With r²SCAN, we obtain for RuCo₃Ag (R3m, no. 160) (at p = 8 GPa) a magnetic moment of 1.3 μB/atom.

Calculations on Y₄AsN₂Se (P2/m, no. 10) with PBEsol yield an elastic Debye temperature of 436.6 K.